First-principles data

According to LAK on r2SCAN geometries, CdTe (F-43m) with Cu on 3.12% of the Cd sites (4.5×10²⁰ cm⁻³) (periodic array of neutral dopants, at the undoped r2SCAN+rVV10 lattice, no spin-orbit coupling) (remark: not checked against measurements) has a Cu share of the CB edge of 1.0 % and a conduction band edge spin splitting (minority minus majority) of 0.000 eV. At the RPBE ΔSCF on r2SCAN+rVV10 geometries level, a surface Rh atom (bonded to 9 Rh, and to Cl of the adsorbate; level with the adsorbate-free surface's top heavy atom; one of 6 alike) beside intact adsorbed WCl6 on uncovered (111) face of rhodium (θ = 1.01 nm⁻²) (remark: its lab check passed, but had no case like this; at best metastable, as a reacted form is lower) shows a Rh 3d5/2 core-level binding energy relative to E$_{F}$ (calibrated against one experimental peak) of 306.97 eV and a Rh 3d5/2 CLS relative to the substrate component of -0.25 eV.